crystal; space group; system; method; remark; result
ScMn2Pd9; P4/mmm; -; r2SCAN+DMFT at 600 K with a fixed double counting, paramagnetic, with an assumed rate for phonons; -; resistivity at 600 K by DMFT 71 μΩ cm
hexagonal Cs3Pt3In5; P-6m2; -; r²SCAN; -; "width of the clear window above the lowest plasmon 0.00 eV; width of the hyperbolic range of photon energy 0.11 eV; chroma C* 1; lightness L* 71; redness a* 0.00; yellowness b* 1"
β-bismuth monoiodide; C2/m; (10-1)-oriented surface; r2SCAN+rVV10; -; surface energy 0.15 J/m²
Sc3Zr2N5; I4/mmm; -; r²SCAN; -; "density 5.53 g/cm³; energy above competing phases 1 meV/atom; cohesive energy 6.86 eV/atom; states at Fermi level 0.19 per eV per atom"
rhombohedral lead metagermanate (PbGeO3); R-3; -; HSE06; -; theoretical least direct gap 4.33 eV
Zn8CrSn3O2N10; Pc; -; Meep, on r2SCAN with the gap of HSE06; -; "wire-grid extinction ratio at 193 nm 41.7 dB; wire-grid transmittance at 193 nm 29 %"
cubic Sc3ZrRh4AsTe3; P-43m; -; r²SCAN; -; net magnetic moment 0.00 μB per atom
NaW(O2)F5; Fmm2; -; r2SCAN+U+rVV10; -; "density 3.83 g/cm³; energy above competing phases 91 meV/atom"
monoclinic AgMnSe2; Cm; -; r²SCAN; -; "largest atomic moment 3.96 μB; magnetisation 0.54 T; size of the spin polarisation at Fermi level 100 %; lead of parallel spins over the best other order 15 meV per magnetic atom"
AlTi2O4; Fd-3m; -; r²SCAN; -; "ratio of the second-greatest to the greatest of the three principal plasma energies 1; share of sunlight that a flat surface absorbs 52 %; transmittance of daylight through a film 10 nm thick 79 %; plasmonic quality −ε1/ε2 at 633 nm 1.01; reflectance at 633 nm 55 %; mean ε2 of the transitions between bands from 800 to 2500 nm 22.0"
Zr3GeO8; I-42m; -; r2SCAN, Reuss's bound at 300 K; -; Reuss bulk modulus at 300 K by r2SCAN 208.3 GPa
rhombohedral Sc2Pt6Zn11; R-3m; -; r²SCAN; -; formation energy -0.54 eV per atom
monoclinic NaC6; P2/m; -; r²SCAN; -; volume 10.6 Å³ per atom
KGeH3; Pnma; -; r²SCAN; -; net magnetic moment 0.00 μB per atom
cubic WTeI; F-43m; (311)-oriented surface; r2SCAN+rVV10; may be polar; surface energy 0.44 J/m²
rhombohedral Li2MgB4; R-3m; -; r²SCAN; -; formation energy -0.18 eV per atom